Calculated properties

formula & symmetry & system & theory & remark & result \\
\hline
amorphous SiO$_{2}$ with 4.1 OH/nm² & - & band of the Si-O stretch of OH bonded to Si (mixed with the bend of OH bonded to Si; the highest in wavenumber of 3 such; one mode per cell) at the reacting site after the step O-SiHCl2* + H2O → O-SiHCl(OH)* + HCl (earlier: SiHCl3 binds at O-H and loses Cl as HCl), 1.5 nm² per periodic cell & r2SCAN+rVV10 & such values missed their lab check in r2SCAN+rVV10; one small patch, and a learned potential made the glass; the product may have lower forms & ω$_{harm}$ 1024 cm⁻¹ \\
β-Si$_{3}$N$_{4}$(0001) (NH$_{2}$: 6.0 nm⁻², NH: 6.0 nm⁻²) & - & band of the C-O stretch of CO bonded to Ru (the higher in wavenumber of 2 such; one mode per cell) at the reacting site after the step Ru(chd)(CO)3 → Ru(chd)(CO)2* + CO (chd = 1,3-cyclohexadiene), 1.5 nm² per periodic cell & DFT (PBEsol) & such values missed their lab check in r2SCAN+rVV10; the product may have lower forms & ω$_{harm}$ 1977 cm⁻¹ \\
amorphous HfO2 with 6.7 OH per nm² & - & band of the Hf-Cl stretch of Cl bonded to Hf (one mode per cell) at the reacting site after the step O-H* + O-HfCl3* → (O)2HfCl2* + HCl (earlier: HfCl4 binds at O-H and loses Cl as HCl), 1.2 nm² cell & rev-vdW-DF2 & such values missed their lab check in r2SCAN+rVV10; one small patch, and a learned potential made the glass; the product may have lower forms; less sure, as it couples to atoms that were held & ω$_{harm}$ 306 cm⁻¹ \\
bixbyite indium oxide & - & silicon-nitrogen pair (Si$_\text{In}$–N$_\text{O}$), charge +4, C1 symmetry, local vibrational mode: the highest of 6 found about its light atoms, shared by the defect's Si and N & HSE06 at r2SCAN's lattice & its lab check passed, but had no case like this; the defect has a further local mode, which wasn't calculated & harmonic vibrational wavenumber 1054 cm⁻¹ \\
4H-SiC & P63mc & Mg on Si's site next to Ti on Si's site, 4H polytype, charge -2, C1 symmetry, local vibrational mode: the 2nd highest of 5, mostly of atoms other than the defect's Mg, in a phonon gap & PBEsol at r2SCAN's lattice & its lab check passed, but had no case like this & harmonic vibrational wavenumber 690 cm⁻¹ \\
clean, 2×1-reconstructed (001) face of silicon & - & band of the rock of GeH3 bonded to Si (mixed with the motion of the slab's own bonds; 2 modes per cell) at the reacting site after the step GeH4(g) → GeH3* + H* (at the two atoms of one dimer (bare Si and bare Sn)), 2.4 nm² per periodic cell & r2SCAN+rVV10 & the product may have lower forms & intensity-weighted band center in the harmonic approximation 472 cm⁻¹; harmonic frequency ω of the deuterated analog (D for H) 387 cm⁻¹ \\
amorphous InGaZnO$_{4}$ with 6.9 OH/nm² & - & band of the symmetric C-H stretch of CH3 bonded to Ga (2 modes per cell) at the reacting site before the step O-GaMe2* + H2O → O-GaMe(OH)* + CH4 (earlier: GaMe3 binds at O-H and loses Me as CH4), 1.2 nm² per periodic cell & DFT (PBEsol) & such values missed their lab check in r2SCAN+rVV10; one small patch, and a learned potential made the glass; noisy force constants & intensity-weighted band center in the harmonic approximation 2949 cm⁻¹ \\
2H-WSe2 & P63/mmc & O on Se's site next to Ta on W's site, 2H polytype, at the measured lattice, charge -1, Cs symmetry, local vibrational mode: the 2nd highest of 4 & DFT (PBEsol) & - & harmonic vibrational wavenumber 485 cm⁻¹ \\